First-principles data

Q: What does PBEsol+U+D3(BJ)-ATM give for neutral Sr on the Ba site (SrBa) in Ba2SrUO6 [No. 148] (30-atom cell)?
A: The calculated largest spacing between adjacent energy levels near the Fermi level is 3.473 eV and the calculated energy of the lowest unoccupied state relative to the highest occupied state is 3.473 eV.

Q: What does HSE06 give for a substitutional Co impurity at the Pd site (CoPd) in SrMgPdSi2 [No. 119] (1 in 5) (remark: doubtful: it includes the strain energy of another functional's geometry)?
A: The substitutional energy is 1.47 eV.

Task: estimate the r2SCAN result for Ir2Ni12CuAg [No. 65].
Answer: net magnetization 0.64 μ_B/atom

Q: What does LDA give for the (110) surface of Al2NP [Pmc21] (15.1 Å film) (remark: doubtful: it includes the strain energy of another functional's geometry)?
A: The surface energy σ is 1.00 J/m2.

Task: estimate the r2SCAN result for neutral Rh on the Ga site (RhGa) (next to 4 Ga, 8 Rh and 2 Sc) in ScRh4Ga3 [No. 47] (32-atom cell).
Answer: average outward displacement of the defect's nearest neighbors 0.003 angstrom and largest displacement of a host atom 0.144 angstrom

Task: estimate the PBEsol result for a substitutional Ni impurity at the Pd site (NiPd) (next to 8 Pd, 2 Pt and 2 Rh) in RhPtPd6 [No. 123] (1 in 24).
Answer: mean density of states in a window of roughly ±0.4 eV centred on EF 1.631 states/eV per atom, near-EF spin polarization -6.17 % and largest local magnetic moment (spin contribution) 0.859 μ_B

Task: estimate the rVV10 result for a substitutional I impurity at the Se site (I_Se) (next to 1 Sn and 2 V) in VSnS2Se2 [No. 8] (1 in 12).
Answer: mean density of states in a window of roughly ±0.4 eV centred on EF 0.474 states/eV per atom, near-EF spin polarization 41.17 %, net spin magnetic moment per cell 4.69 μ_B and largest local magnetic moment (spin contribution) 1.165 μ_B

Task: estimate the HSE06 result for Sn2Pb2GeSTe4 [No. 44].
Answer: optical transition energy (median) 2.122 eV